We ran r2SCAN molecular dynamics on one impact of a neutral 48 eV Ar atom on C(0001) (graphite) (0° off-normal, 0 K slab, initial line of flight 0.70 and 0.72 Å from two C atoms of the top layer, depth z positive into the slab from the outermost host atom) (remark: one trajectory, not a mean) and found that its change in potential energy ΔU at t = 34.9 fs is 28.85 eV, its change in potential energy ΔU at t = 70.6 fs is 34.24 eV, its change in potential energy ΔU at t = 102.9 fs is 29.37 eV, its change in potential energy ΔU at t = 113.1 fs is 25.62 eV, its change in potential energy ΔU at t = 122.9 fs is 18.80 eV and its change in potential energy ΔU at t = 141.9 fs is 17.17 eV.
When CHOH on CO-precovered Ru(0001) (5.9 CO/nm²) (surface cell area 1.02 nm²) is calculated with r2SCAN+rVV10//rev-vdW-DF2 (remark: the same calculation in rev-vdW-DF2 missed its lab check on clean surfaces; an adsorbed state may be short-lived), the E_f [CH4(g)/H2O(g)/H2(g) reference] is 1.04 eV.
When the reaction CH3* + H* → CH4(g) (recombinative desorption) at two neighbouring top atoms (Al-CH3 and Ga-H) on (0001) surface of GaN, hydrogen-terminated away from the reaction site (H-covered to 0.75 monolayer, 1.05 nm² periodic surface cell) is calculated with r2SCAN+rVV10, the Bader charge on the reacting Ga atom in the transition state is 0.87 e, the Bader charge on the reacting Al atom in the transition state is 2.48 e, the Bader charge on the reacting H atom in the transition state is 0.07 e and the Bader charge on the reacting C atom in the transition state is -0.60 e.
We ran transition-state theory on ωB97M-V//r2SCAN+rVV10 on the reaction [C5H7O2]* + Hf(NO3)4 → NO3* + [C5H7O2]Hf(NO3)3 at a full inhibitor layer of acetylacetone (enol) (bound by Hacac + NH2* → C5H7O2* + NH3; 3.4 per nm²), less one molecule per cell, on amorphous Si3N4 with 4.3 NH2 and 4.3 NH per nm² (1.16 nm² cell, gas at 10 Pa) (remark: not checked against measurements; from a constrained structure, not a true saddle; its edge-sharing tetrahedra may be unusually reactive; one patch of a glass that a learned potential made; the slab has a lower form; with estimated vibrations) and found that its log10 of the rate constant from the adsorbed state in s⁻¹ at 250 °C is -12.6.
When the band of the Si-B stretch of BH2 bonded to Si (mixed with the motion of the slab's own bonds; one mode per cell) at the reacting site after the step BH3(g) → BH2* + H* (at the two atoms of one dimer (bare Si and bare Si)) on adsorbate-free Si(001)-(2x1) (cell area 2.4 nm²) is calculated with rev-vdW-DF2 (remark: the product may have lower forms), the average length of the stretching bonds is 1.948 Å.
We ran scalar-relativistic r2SCAN on the Mn–I pair (neutral atoms, isolated) (lowest-energy electronic state found) and found that its highest occupied orbital eigenvalue εH at 2.2 Å is -4.45 eV.
When an Ir_Ti center in anatase titanium dioxide (I4_1/amd, tetragonal) (chemical potentials referenced to the elemental phases) is calculated with HSE (remark: a hybrid suits this metal reservoir poorly; not checked against measurements), the E_form at the VBM (q = 0) is 8.61 eV and the E_form at the VBM (q = -1) is 11.39 eV.
We ran LDA on r2SCAN+rVV10 geometries on an unsupported (011) nanosheet comprising 8 cationic layers of m-ZrO2 (P21/c) (under -1.5% biaxial strain, clean surfaces) (remark: not checked against measurements) and found that its γ_surf (mean of both faces, relative to the equally strained crystal) is 1.76 J/m2, its energy relative to the unstrained bulk monoclinic (P21/c) phase is 503.4 meV per cation, its E_rel of the parent bulk at equal strain (ref. unstrained bulk m-phase, P21/c) is -3.1 meV per cation and its absolute difference in E_vac between the top and bottom surfaces is 0.00 eV.
When the gas-phase electron-impact dissociative ionization BF2Cl + e⁻ → Cl⁺ + BF2 + 2e⁻ is calculated with ωB97M-V//ωB97X-D3(BJ) (remark: not checked against measurements), the 0 K thermochemical threshold energy is 18.30 eV.
We ran r²SCAN on a W_In center in monoclinic InGaZnO4 (IGZO) (P2/m, monoclinic) (cations ordered, energetically most favourable configuration at each charge) (remark: not checked against measurements) and found that its trap level Et − Ev (2+/+) is 1.79 eV, its d(ET − EV)/dp, +2/+1 level is -20 meV/GPa and its ∂(E_CBM − ε(+2/+1))/∂P is 39 meV/GPa.
When the elementary step Rh(CH3C(CH2)CH3)Cl2* → RhCl2* + CH3C(CH2)CH3* over Al–Rh-terminated RhAl(110) is calculated with r2SCAN+rVV10//rev-vdW-DF2 (remark: this method puts whole depositions too far uphill), the ΔrE for separately adsorbed species is -0.20 eV.
We ran optB88-vdW//rev-vdW-DF2 on SiH2I(ads) → SiH2(ads) + I(ads) on tetragonal MoSi2(110) (Mo/Si termination) (remark: the same calculation in rev-vdW-DF2 missed its lab check) and found that its ETS − EIS, with the adsorbed reactant as initial state is 0.26 eV.
We ran PBEsol (partly with r2SCAN force constants) + T-matrix and Boltzmann transport on a Ta_Ga center in zinc blende gallium phosphide (charge q = 0, 2S = 2) (remark: the same calculation in r2SCAN missed its lab check; leaves out scattering by the defect's spin or reorientation; from a small supercell, whose images affect the defect strongly) and found that its κL at room temperature with 1 × 10¹⁷ defects/cm³ is 96.1 W/(m·K), its lattice thermal conductivity at room temperature for a defect concentration of 1 × 10¹⁸ cm⁻³ is 89.6 W/(m·K), its lattice thermal conductivity κl (300 K, 1e19 defects/cm³) is 65.4 W/(m·K), its κph (T = 300 K, N_def = 1 × 10²⁰ cm⁻³) is 33.5 W/(m·K) and its phonon heat conductivity for 1 × 10²¹ defects per cubic centimeter at room temperature is 13.1 W/(m·K).
When scandium-doped tetragonal ZrO2 (space group P42/nmc) with Sc on 6.25% of its cation sites and compensating vacancies on 1.56% of its O sites (σ = 0, single SQS configuration, Zr30Sc2O63) is calculated with r2SCAN+rVV10, the average QTAIM atomic charge of Sc is 2.12 e, the average QTAIM atomic charge of Zr is 2.70 e and the average QTAIM atomic charge of O is -1.35 e.
We ran r²SCAN on Ni at the Σ11 (113)[1-10] symmetric tilt grain boundary in fcc Rh (substituting for Rh 2.3 Å from the boundary plane, one solute atom per 0.84 nm²) (remark: this method missed its lab check) and found that its E_seg relative to a substitutional site in bulk Rh (negative if bound) is 0.02 eV.
We ran HSE on polar o-HfO2 (Pca21) with 12.5% Y on the cation sublattice in adjacent-site clusters and 3.12% compensating vacancies on the O sublattice (Hf28Y4O62 periodic cell, no epitaxial constraint, relaxed lattice) (remark: not checked against measurements) and found that its unit-cell edge length a is 5.245 Å, its cell length b is 5.079 Å and its lattice parameter c is 5.117 Å.
When a Bi_Hf center in orthorhombic HfZrO4 (HZO) (Cmmm, orthorhombic) (chemical potentials referenced to the elemental phases) is calculated with r2SCAN with HSE06 band edges (remark: not checked against measurements), the midgap formation energy is 8.06 eV and the defect charge state q (EF at midgap) is -1 e.
We ran RPBE//r2SCAN+rVV10 on the reaction N-AlMe2* + NH3 → N-AlMe(NH2)* + CH4 (co-reactant's ligand exchange; following N-H* + AlMe3 → N-AlMe2* + CH4; the grafted Al is bonded to one N and one NH2 of the surface) on AlN(10-10) with NH2 on every surface Al and H on every surface N, one per atom (0.93 nm² surface cell) (remark: not checked against measurements) and found that its E_ads before reaction (negative = bound) is 0.02 eV, its ΔE_rxn from the separated reactants to the separated products is -0.96 eV, its reaction energy from separated reactants to separated products, best site found is -1.06 eV, its reaction energy ΔE, separated reactants → adsorbed products (before desorption) is -0.82 eV and its E_des (product) is -0.14 eV.
When an O atom (bonded to 1 In, 1 Ga and 2 Zn; 2.62 Å from the defect) at interstitial H (charge -1; as a hydroxyl; nearest metals Zn at 2.3 Å, In at 2.6 Å, Ga at 2.7 Å, In at 2.8 Å and Ga at 2.8 Å) in amorphous In-Ga-Zn oxide (In:Ga:Zn = 1:1:4) is calculated with LAK on r2SCAN geometries (remark: such values missed their lab check; a learned potential made the glass; it may ionize in a larger cell; metals trap two of the electrons, and in HSE06 such forms are almost never as stable as charge +1), the ¹⁷O quadrupole coupling C_Q (eQV_zz/h) is 2.15 MHz.
We ran r²SCAN on SiC (P63mc) (4H polytype, in biaxial tension in (10-10), equal strains in the plane, free along its normal) and found that its dilatation (V − V0)/V0 at ε_biaxial = 12% is 22.3 % and its dilatation (V − V0)/V0 at ε_biaxial = 14% is 26.3 %.
We ran r2SCAN ΔSCF on the (H_i–N_O) defect complex in rutile germanium dioxide (P4_2/mnm, tetragonal) (charge 0, atom: N with 1 H at 1.02 Å, 3 Ge at 1.92 to 1.93 Å and 1 O at 2.49 Å, part of the defect) (remark: such values missed their lab check) and found that its N 1s binding energy minus that of nitrogen substituting for oxygen in charge state -1 is 2.22 eV, its N 1s initial-state CLS vs. N_O (q = -1) is 2.04 eV and its final-state contribution to the N 1s core-level shift relative to N on the O site in charge state -1 is 0.18 eV.
We ran rev-vdW-DF2//r2SCAN+rVV10 on the etch step (*O)2(*S)SiF + HF(g) + HF(g) → (*O)(*S)SiF2 + *OH + HF(g) (HF breaking the Si-O back bond, with a second HF as the proton's relay; S in place of one of the site's O neighbours) on α-cristobalite SiO2(101) with 4.9 single silanols per nm² (1.63 nm² cell) (remark: not checked against measurements) and found that its total binding energy of the two co-adsorbed molecules before reaction (negative if bound) is -1.24 eV, its ΔE_rxn (separated reactants → separated products) is 0.19 eV, its overall reaction energy at the most favorable site found, separated reactants to separated products is -0.26 eV and its reaction energy before product desorption, relative to the separated reactants is -0.40 eV.
When wurtzite Al0.75Sc0.25N doped with Zr (6.25% of cation sites), charge-compensated by cation vacancies (2.08% of cation sites) (σ = 0, single SQS configuration, Al32Sc12Zr3N48) is calculated with r2SCAN+rVV10, the ECN(Al) is 4.0, the d_mean(Al), bond length is 1.902 Å, the ECN(Sc) is 4.0, the d_mean(Sc), bond length is 2.086 Å, the ECN(Zr) is 4.5 and the d_mean(Zr), bond length is 2.104 Å.
We ran GGA-PBEsol on a Ge_Si center in orthorhombic nickel monosilicide (Pnma, orthorhombic) (remark: not checked against measurements) and found that its ΔE^f (hydrostatic, ΔV/V0 = -1.5%) is 46 meV, its ΔE^f (hydrostatic, ΔV/V0 = +1.5%) is -45 meV, its formation energy shift under -2% in-plane biaxial strain on (001) is 62 meV, its formation energy shift under +2% in-plane biaxial strain on (001) is -60 meV, its ΔEf at -1% strain under uniaxial stress along [100] is 12 meV and its ΔEf at +1% strain under uniaxial stress along [100] is -12 meV.